Simulation summary

## Au3Ag7 [C2/m], (001) surface, 14.3 Å film
HSE12s results
remark: doubtful: it includes the strain energy of another functional's geometry
surface energy: 0.96 J/m²

## (1 1 0)-oriented Ta3Au surface [P4/mmm, No. 123], t_film = 9.5 Å
DFT (PBEsol) results
surface energy: 2.33 J/m²

## (0 1 0)-oriented Ru5Pt2 surface [Immm, No. 71], t_film = 7.6 Å
PET-MAD-S 1.6 (machine-learned potential) results
surface energy: 2.80 J/m²

## (11-20)-oriented HfPd4Al3 surface [R-3m, No. 166], t_film = 11.0 Å
HSE06 hybrid DFT results
remark: doubtful: it includes the strain energy of another functional's geometry
surface energy: 1.36 J/m²

## (10-10)-oriented Tl2ZrF6 surface [P-3m1, No. 164], t_film = 15.8 Å
vdW-DF3-opt2 results
remark: doubtful: it includes the strain energy of another functional's geometry
surface energy: 0.22 J/m²

## (1 1 0)-oriented SnPtO4 surface [I41md, No. 109], t_film = 6.9 Å
r2SCAN meta-GGA results
surface energy: 1.78 J/m²

## (1 0 0)-oriented Ba2AuSe surface [Cmcm, No. 63], t_film = 11.3 Å
vdW-DF3-opt2 results
remark: doubtful: it includes the strain energy of another functional's geometry
surface energy: 0.68 J/m²

## (1 1 0)-oriented Sr2OTe surface [Cmcm, No. 63], t_film = 16.2 Å
r2SCAN meta-GGA results
surface energy: 0.69 J/m²

## (1 0 0)-oriented LuCuAs2 surface [P4/nmm, No. 129], t_film = 5.7 Å
HSE06 hybrid DFT results
remark: doubtful: it includes the strain energy of another functional's geometry
surface energy: 1.39 J/m²

## (1 1 0)-oriented TaIr surface [P4/mmm, No. 123], t_film = 10.1 Å
r2SCAN+SOC results
surface energy: 3.19 J/m²

## ZrHgS2 [C2/c], (100) surface, 6.2 Å film
DFT (PBEsol) results
surface energy: 0.41 J/m²

## (11-20)-oriented TaNb2C2 surface [R-3m, No. 166], t_film = 6.3 Å
DFT (PBEsol) results
surface energy: 3.52 J/m²

## (1 1 0)-oriented TaPtZn2 surface [P4mm, No. 99], t_film = 4.0 Å
vdW-DF3-opt1 results
remark: doubtful: it includes the strain energy of another functional's geometry
surface energy: 1.92 J/m²

## (1 0 0)-oriented Fe5Ga surface [C2/m, No. 12], t_film = 6.9 Å
r2SCAN meta-GGA results
surface energy: 2.46 J/m²

## (10-11)-oriented Co2PdNi2 surface [R-3m, No. 166], t_film = 8.8 Å
DFT-LDA results
remark: doubtful: it includes the strain energy of another functional's geometry
surface energy: 2.54 J/m²

## Ni6Zn2C [Fm-3m], (111) surface, 16.6 Å film
PET-OMat-S (machine-learned potential) results
surface energy: 1.76 J/m²

## (1 0 0)-oriented HfO2 surface [Pmn21, No. 31], t_film = 8.5 Å
r2SCAN meta-GGA results
surface energy: 2.02 J/m²

## (0 0 1)-oriented eta-AuSn4 surface [Ccce, No. 68], t_film = 9.8 Å
optB88-vdW results
remark: doubtful: it includes the strain energy of another functional's geometry
surface energy: 0.48 J/m²

## (1 1 0)-oriented ordered Fe2Ga0.5Al2.5 surface [P4/mmm, No. 123], t_film = 4.1 Å
DFT (PBEsol) results
surface energy: 1.71 J/m²

## (0 0 1)-oriented Zn2ZrGe2 surface [Cmcm, No. 63], t_film = 5.7 Å
DFT (PBEsol) results
surface energy: 1.47 J/m²

## LiRuO3 [R3c], (11-20) surface, 10.0 Å film
rev-vdW-DF2 results
remark: doubtful: it includes the strain energy of another functional's geometry
surface energy: 1.30 J/m²

## (11-20)-oriented Mg4Pt2GaSi surface [P-6m2, No. 187], t_film = 10.8 Å
HSE06 hybrid DFT results
remark: doubtful: it includes the strain energy of another functional's geometry
surface energy: 1.21 J/m²

## (0001)-oriented MnFe2Ni2 surface [R-3m, No. 166], t_film = 12.0 Å
HSE06 hybrid DFT results
remark: doubtful: it includes the strain energy of another functional's geometry
surface energy: 2.16 J/m²

## (0 1 0)-oriented Fr4RbBr5 surface [Immm, No. 71], t_film = 10.9 Å
HISS results
remark: doubtful: it includes the strain energy of another functional's geometry
surface energy: 0.08 J/m²

## (0 0 1)-oriented CaGa2Sn surface [Pnma, No. 62], t_film = 11.3 Å
AM05 results
remark: doubtful: it includes the strain energy of another functional's geometry
surface energy: 0.57 J/m²

## (1 0 1)-oriented Cs2Ga3 surface [I4/mmm, No. 139], t_film = 17.3 Å
BEEF-vdW results
remark: doubtful: it includes the strain energy of another functional's geometry
surface energy: 0.04 J/m²

## Ta6W5Al [Immm], (001) surface, 13.6 Å film
PET-OMat-S (machine-learned potential) results
surface energy: 2.93 J/m²

## La2ZnIn [P4/mmm], (110) surface, 8.0 Å film
HSE06 hybrid DFT results
remark: doubtful: it includes the strain energy of another functional's geometry
surface energy: 0.85 J/m²

## (1 0 0)-oriented LaIrAl3 surface [I4mm, No. 107], t_film = 4.3 Å
r2SCAN meta-GGA results
surface energy: 1.34 J/m²

## La2PdO2 [I4/mmm], (100) surface, 9.9 Å film
r2SCAN+D3(BJ)-ATM results
surface energy: 1.04 J/m²

## K2CdSnS4 [I-4], (100) surface, 14.5 Å film
DFT-LDA results
remark: doubtful: it includes the strain energy of another functional's geometry
surface energy: 0.32 J/m²

## (1 1 0)-oriented Y5RuIr4 surface [P4/mmm, No. 123], t_film = 4.8 Å
r2SCAN meta-GGA results
surface energy: 1.37 J/m²